compound	space group	system	theory	remark	result
Sc3YB2N6	Cm	-2% biaxial strain in the (100) plane	LDA	doubtful	hole effective mass m_h* harmonically averaged over directions 1.462 m₀
Nb2Pb3O8	No. 5	-	PBEsol	-	hole effective mass m_h* harmonically averaged over directions 1.165 m₀
Zn2HgCdS4	No. 156	6 GPa	PBE	-	hole effective mass m_h* harmonically averaged over directions 0.351 m₀
CdMg2O3	No. 12	-	PBEsol	doubtful	hole effective mass m_h* harmonically averaged over directions 1.732 m₀
Ca2OS	No. 115	-	GLLB-SC	-	hole effective mass m_h* harmonically averaged over directions 0.740 m₀
Cs4ZrSnI12	R-3m	+0.75% biaxial strain in the (11-20) plane	PBE	doubtful	hole effective mass m_h* harmonically averaged over directions 1.050 m₀
AuK5As2	No. 194	+1.6% isotropic strain within the (10-10) plane	PBEsol	doubtful: the gap is so narrow that the bands may be inverted	hole effective mass m_h* harmonically averaged over directions 2.287 m₀
ZnNa3Cl5	No. 140	-	LDA	-	hole effective mass m_h* harmonically averaged over directions 2.181 m₀
ZnCa3O4	No. 221	-	LDA (VWN)	doubtful	hole effective mass m_h* harmonically averaged over directions 1.063 m₀
GaInS2	No. 160	-	PBE+D3(BJ)	-	hole effective mass m_h* harmonically averaged over directions 0.308 m₀; polycrystalline shear modulus in the Voigt-Reuss-Hill approximation 18.81 GPa; Hill Young's modulus E_H 47.20 GPa; elastic stiffness constant C11 89.96 GPa; elastic stiffness constant C12 25.78 GPa
Zn4CdSe5	No. 160	-	PBEsol	-	hole effective mass m_h* harmonically averaged over directions 0.274 m₀
SnCs4S4	No. 215	-	mBJ	doubtful	hole effective mass m_h* harmonically averaged over directions 2.857 m₀